First-principles data

* CaHg2Cd2S5 [Imm2]: HSE06 theoretical Eg (direct) 1.572 eV
* OF2 [I41/amd], at 0.5 GPa: DD-r²SCANH theoretical Eg (direct) 11.88 eV
* SnSiO4 [Cmmm], +3% biaxial strain in the (010) plane: PBEsol theoretical Eg (direct) 1.391 eV
* SnSi3 [Pmmn]: SCAN0 theoretical Eg (direct) 1.792 eV